{"compound": "amorphous InGaZnO4 of low density (5.24 g/cm³)", "system": "O atom (bonded to 2 Ga and 1 Zn; 2.93 Å from the defect) at an O vacancy holding one H (charge +1; as H on metal; the missing O was bonded to 2 Ga and 1 Zn; nearest metals Ga at 1.8 Å, Ga at 1.9 Å, Zn at 2.6 Å, Zn at 3.0 Å and Zn at 3.2 Å)", "method": "r²SCAN", "remark": "not checked against measurements; a learned potential made the glass; without the cell's charged background, about 0.2 eV higher per unit of positive charge; with the core hole its sign may differ", "O 1s binding energy shift in the initial-state approximation, relative to the O mean in the pristine film [eV]": 0.06, "initial-state contribution to the O 1s binding energy shift, referenced to the same atom with no defect present [eV]": 0.20}